First-principles data

Crystal & System & Theory & Remark & Result \\
\hline
a-InGaZnO4 (low density, 5.53 g/cc) & Ga atom (bonded to 4 O; 3.64 Å from the defect) at an O vacancy holding two H (charge +2; as one H on metal and a hydroxyl; the missing O was bonded to 2 In and 2 Zn; nearest metals In at 1.9 Å, In at 2.1 Å, Zn at 2.4 Å, Zn at 3.1 Å and Ga at 3.6 Å) & r²SCAN & such values missed their lab check; a learned potential made the glass & NQCC C_Q for Ga-71 -24.2 MHz; asymmetry ηQ of the quadrupole coupling tensor 0.39 \\
parallel-stacked 4-layer WS2 with an AbA BcB AbA BcB sequence & sites lettered from the bottom, anions in capitals & HSE06-D3(BJ) on r2SCAN+rVV10 geometries & not checked against measurements & electrostatic potential step Δφ across the slab (vacuum above minus below) -47.3 mV; out-of-plane dipole moment per unit area P_2D (positive upward) -0.419 pC/m \\
(2×1)-reconstructed Si(100) surface with each dimer atom capped by a single Cl & etch step (*Si)2(*SiCl)SiCl → the surface without it + SiCl2(g) (SiCl2 leaving, with its neighbour's Cl; biaxially strained by -2%), 1.14 nm² cell & HSE06-D3(BJ)//r2SCAN+rVV10 & r2SCAN+rVV10 missed its lab check on barriers; for the first to leave a perfect terrace & energy barrier 4.82 eV; overall activation energy (maximum energy rise from any state to any later state, desorption included) 5.45 eV \\
wurtzite AlN doped with 4.17% B on the cation sites & (0001) film at -3% biaxial strain, one quasi-random Al46B2N48 cell & r2SCAN+rVV10 & - & average Z*_Born(Al) for directions perpendicular to c 2.52 e; average Born effective charge of Al along the c axis 2.66 e; average Z*_Born(B) for directions perpendicular to c 2.32 e; average Born effective charge of B along the c axis 2.41 e; average Z*_Born(N) for directions perpendicular to c -2.51 e; average Born effective charge of N along the c axis -2.65 e \\
reaction chd* → cyclo[CH2CHCHCHCHCH]* + H* on Al-terminated Al3Ti(110) & chd: 1,3-cyclohexadiene & harmonic transition-state theory on r2SCAN+rVV10//rev-vdW-DF2 & the same calculation in rev-vdW-DF2 missed its lab check on barriers & lg(k_fwd/s⁻¹) at 200 °C 4.9; lg(k_fwd/s⁻¹) at 300 °C 6.4; lg(k_fwd/s⁻¹) at 400 °C 7.4; log10(k_rev/s⁻¹) at 300 °C, per site at unit coverages 6.5; base-10 logarithm of the reactive sticking coefficient at 300 °C -4.0 \\
tetragonal (P42/nmc) HfO2 with uncompensated vacancies on 3.12% of the O sites & clamped to the polar phase's (001) plane at 0% biaxial strain, in its own lowest orientation, Hf32O62 cell & r2SCAN+rVV10 & - & effective coordination number of hafnium 6.2; mean bond distance of Hf to its bonded neighbours 2.131 Å; effective coordination number of oxygen 3.2; mean bond distance of O to its bonded neighbours 2.131 Å \\
dissociative (e,2e) reaction of gas-phase V(SiH3)Cl3 leading to neutral V(SiH3)Cl2 and the Cl⁺ ion & - & r2SCAN-D4//ωB97X-D3(BJ) & not checked against measurements & 0 K thermochemical limit for the reaction 16.80 eV \\
Cl/GaN(0001) at θ = 0.75 Cl per surface Ga & - & r2SCAN ΔSCF on r2SCAN+rVV10 geometries & its lab check passed, but had no case like this; the slab has an unscreened polarization field; its calibration, in a metal, may not carry over & vacuum-referenced Ga 2p3/2 XPS binding energy of the interior component at a depth of roughly 6 Å (calibrated to a single measured peak) 1123.50 eV \\
Hf_Ru in RuAl(100) (Al-terminated, site depth 4.3 Å) & - & rev-vdW-DF2 & this method missed its lab check on pure metals & Hf_Ru defect formation energy with chemical potentials from solid Hf and solid Ru 0.10 eV \\
amorphous InGaZnO_x (In/Ga/Zn molar ratio 5/1/3) & In atom (bonded to 5 O; 3.51 Å from the defect) at an O vacancy holding one H (charge +1; as H on metal; the missing O was bonded to 3 In and 1 Zn; nearest metals In at 1.9 Å, In at 2.5 Å, In at 2.5 Å, Zn at 2.6 Å and In at 3.3 Å) & HSE06 on r2SCAN geometries & such values missed their lab check, which had only other elements; a learned potential made the glass; includes a lasting rearrangement of the glass & ¹¹⁵In nuclear quadrupole coupling constant (C_Q) -204 MHz \\
amorphous Si3N4 with surface densities of 4.3 NH2 and 4.3 NH per nm² & reaction [C5H9O2]* + Mo(CO)6 → [C5H9O2]Mo(CO)5* + CO at a full inhibitor layer of pivalic acid (bound by tBuCOOH + NH2* → C5H9O2* + NH3; 3.4 per nm²), less one molecule per cell,, 1.16 nm² cell, gas at 10 Pa & transition-state theory on r2SCAN+rVV10 & not checked against measurements; its edge-sharing tetrahedra may be unusually reactive; one patch of a glass that a learned potential made; the slab has a lower form; with estimated vibrations & Arrhenius activation energy for reaction from the adsorbed state (250 °C) 1.36 eV; log₁₀ of the Arrhenius prefactor for the surface reaction starting from the adsorbed state, in s⁻¹, at 250 °C 12.6; log10 of the rate constant from the adsorbed state in s⁻¹ at 250 °C -0.6; log10 of the reverse rate constant in s⁻¹ at 250 °C 8.8; log10 of the fraction of impinging molecules that react at 250 °C -12.5 \\
Ge & substitutional N next to substitutional N, at the measured lattice, charge 0, atom: Ge with 1 N at 1.94 Å and 3 Ge at 2.46 to 2.52 Å, 1.9 Å from the defect & HSE06 ΔSCF on r2SCAN geometries & such values missed their lab check; one k-point can split like atoms by about 0.3 eV & EB(Ge 2p) − EB(Ge 2p, perfect crystal) 0.47 eV \\
elementary step TiF4* + SiCl3* → TiF3* + SiCl3F* on Si-terminated C54-TiSi2(111) & - & harmonic transition-state theory on rev-vdW-DF2 & this method missed its lab check on barriers; a lower path, on which other bonds change too, may exist; further bonds break past the saddle & log10 k_fwd (s⁻¹ per site, unit coverages) at 200 °C -4.9; log10 k_fwd (s⁻¹ per site, unit coverages) at 300 °C -2.3; log10 k_fwd (s⁻¹ per site, unit coverages) at 400 °C -0.4; log10(k_rev/s⁻¹) at 300 °C, per site at unit coverages 0.1 \\
gaseous Si(CF3)Cl3 & name: trichloro(trifluoromethyl)silane & CCSD(T)//ωB97X-D3(BJ) & - & AEA 0.81 eV \\
otherwise H-covered Si(001)-2×1, with one Ge atom just under the site & reaction SiH2Cl2(g) → SiH2Cl* + Cl* (dissociative adsorption) at the two atoms of one dimer (bare Si and bare Si), 2.36 nm² cell & rev-vdW-DF2//r2SCAN+rVV10 & not checked against measurements & adsorption energy prior to reaction, negative for binding -0.39 eV; reaction energy from separated reactants to product -2.23 eV \\
F on O's site in amorphous In-Ga-Zn oxide (In:Ga:Zn = 2:1:1) & at an O site originally bonded to Zn at 1.91 Å, Zn at 1.95 Å, In at 2.13 Å, In at 2.14 Å, Fermi level at the conduction band minimum, against ½F2 and ½O2 & DD-PBE0 & a learned potential made the glass; not checked against measurements; one site in one model; may include the glass's own relaxation & formation energy in charge state +1 -0.10 eV \\
LaAlO3 (amorphous) & reaction La-O + HF → La-F + H-O of one molecule with one La-O bond, at one 2.5 Å bond picked as typical, with the attacked La bonded to 8 O, and the leaving O to 1 Al and 3 La at angles of 92°, 98° and 104° to the bond & PBE0-D3(BJ) on r2SCAN+rVV10 geometries & a learned potential made the glass; the molecule falls apart with no barrier & computed Eg(Γ) of the product cell 6.02 eV \\
niobium on the boron site in freestanding monolayer h-BN & - & rev-vdW-DF2 & the conduction band edge is a weakly bound state; such values missed their lab check & double donor level (+2/+1) below Ec 5.94 eV; donor level (+1/0) below Ec 3.04 eV \\
beta-Ga2O3 & Mg at the Ga position, octahedral Ga site, charge -1, no free-carrier scattering, 1e20 defects/cm³, averaged over directions & HSE06 (partly with r2SCAN force constants) + T-matrix and Boltzmann transport & the same calculation in r2SCAN missed its lab check on dopants that give free carriers; the defect's scattering is probably a little low & lattice contribution to the thermal conductivity at 200 K 25.7 W/(m·K); lattice contribution to the thermal conductivity at 400 K 11.3 W/(m·K); lattice contribution to the thermal conductivity at 600 K 7.39 W/(m·K) \\
non-crystalline TiO2 with 4.1 surface OH groups per square nanometer & reaction O-[C5H13O2Si]* + HfCl4 → O-HfCl3* + [C5H13O2Si]Cl* at a full inhibitor layer of trimethoxy(propyl)silane (bound by Si(nPr)(OMe)3 + H* → SiC5H13O2* + CH4O; 2.0 per nm²), 1.46 nm² cell & rev-vdW-DF2//r2SCAN+rVV10 & not checked against measurements; one patch of a glass that a learned potential made & ΔE, separated reactants → adsorbed products -0.47 eV \\
gas-phase dissociation Zr(MeCp)2Me(OMe) → Zr(MeCp)2Me + OCH3 & - & B2GP-PLYP-D3(BJ)//ωB97X-D3(BJ) & not checked against measurements & energy required to break the bond at T = 0 K 4.46 eV \\
Cl_O in amorphous In-Ga-Zn-O (In:Ga:Zn = 3:1:1) & at an O site originally bonded to In at 2.06 Å, In at 2.06 Å, In at 2.17 Å & r²SCAN & a learned potential made the glass; not checked against measurements; one site in one model & V_O filling energy per ½Cl2 (charge 0 vacant, +1 occupied, εF at the CBM, negative if energy is released) -2.02 eV; V_O filling energy per ½Cl2 (charge +2 vacant, +1 occupied, εF at the CBM, negative if energy is released) -2.26 eV \\
the reaction CH2CHCH2* + O* → CH2CHCH* + OH* on Ru(0001) & - & harmonic transition-state theory on optB88-vdW//rev-vdW-DF2 & the same calculation in rev-vdW-DF2 missed its lab check on barriers & log10 k_fwd (s⁻¹ per site, unit coverages) at 200 °C -1.9; log10 k_fwd (s⁻¹ per site, unit coverages) at 300 °C 0.7; log10 k_fwd (s⁻¹ per site, unit coverages) at 400 °C 2.6; log10(k_rev/s⁻¹) at 300 °C, per site at unit coverages 4.3 \\
the bcc W(110) / 3.5 N atoms per nm² / bcc W(110) junction & listed from the bottom up, close-packed rows parallel & PBEsol + Landauer transport & the same calculation in r2SCAN missed its lab check on sharp joins of pure metals; an idealized interface & RA product 0.620 fΩ m²; average probability of electron reflection 35.6 %; conductance per area from the Landauer formula 0.5734 ×10¹⁵ S/m² \\